Ag2FeNpO6 in C2/m, #12
functional: r2SCAN+U
E_form: -1.6 eV atom⁻¹

Ca2LaAl9 in R-3m
functional: r2SCAN
E_form: -0.3 eV atom⁻¹

Rb3Hg2ZnF9 in P-3m1
functional: r2SCAN
E_form: -2.4 eV atom⁻¹

Li2YbGeO2S2 in C2, #5
functional: r2SCAN
E_form: -1.9 eV atom⁻¹

Li2TlMnBr6 in R-3, #148
functional: r2SCAN+U+rVV10
E_form: -1.2 eV atom⁻¹

Na5Tl2O5 in C2/m, #12
functional: r2SCAN
E_form: -1.2 eV atom⁻¹

Zr2Rh3Al in P6_3/mmc, #194
functional: r2SCAN
E_form: -0.9 eV atom⁻¹

Y2RhPt3In2 in P3m1, #156
functional: r2SCAN
E_form: -1.0 eV atom⁻¹

Cs3MgMn2Cl9 in R3m, #160
functional: r2SCAN+U+rVV10
E_form: -2.1 eV atom⁻¹

NaIrH2Cl8 in C2/m, #12
functional: r2SCAN+rVV10
E_form: -0.9 eV atom⁻¹

Sr2Mg2Ag15 in R-3m, #166
functional: r2SCAN
E_form: -0.1 eV atom⁻¹

Y6RuAg5 in Cmmm, #65
functional: r2SCAN
E_form: -0.3 eV atom⁻¹

Ta2AlB in P6_3/mmc, #194
functional: r2SCAN
E_form: -0.5 eV atom⁻¹

Li4BaAg2 in P42/mnm
functional: r2SCAN
E_form: -0.1 eV atom⁻¹

TlCe4S8 in C2/m, #12
functional: r2SCAN+rVV10
E_form: -1.8 eV atom⁻¹

Ba3Pt2InO9 in P6_3/mmc, #194
functional: r2SCAN
E_form: -1.9 eV atom⁻¹

Ca5Rh2 in C2/c, #15
functional: r2SCAN
E_form: -0.3 eV atom⁻¹

BaPbSn2Cl8 in P-1, #2
functional: r2SCAN+rVV10
E_form: -1.7 eV atom⁻¹

belovite-type NaSr3Gd(PO4)3F
functional: r2SCAN
E_form: -3.2 eV atom⁻¹

RuRh3 in Pm-3m, #221
functional: r2SCAN
E_form: 0.0 eV atom⁻¹

Hf2MoRu5B2 in P4/mbm, #127
functional: r2SCAN
E_form: -0.6 eV atom⁻¹

Y5RhGa2 in Pbam
functional: r2SCAN
E_form: -0.6 eV atom⁻¹

C16H14INS in P-1, #2
functional: r2SCAN+rVV10
E_form: 0.0 eV atom⁻¹

LaAcAs2 in R-3m
functional: r2SCAN+rVV10
E_form: -1.8 eV atom⁻¹

HfBr3 in P63/mcm
functional: r2SCAN+rVV10
E_form: -1.5 eV atom⁻¹

ZrNiAl-type TbPdAl
functional: r2SCAN
E_form: -0.9 eV atom⁻¹

TiFeRuGe in F-43m, #216
functional: r2SCAN
E_form: -0.5 eV atom⁻¹

ScCoAl in Pnma, #62
functional: r2SCAN
E_form: -0.4 eV atom⁻¹

Ta10Ge7 in P-31m
functional: r2SCAN
E_form: -0.3 eV atom⁻¹

Ag4Au8Ga in Pmm2, #25
functional: r2SCAN
E_form: 0.0 eV atom⁻¹

RbKCa2As2 in P4mm
functional: r2SCAN+rVV10
E_form: -1.0 eV atom⁻¹

CoV3(PO4)6 in P1, #1
functional: r2SCAN+U
E_form: -2.3 eV atom⁻¹